Calculated properties

1. AsGdOZn (P4/nmm): r2SCAN meta-GGA largest local spin moment inside an integration sphere 6.85 μB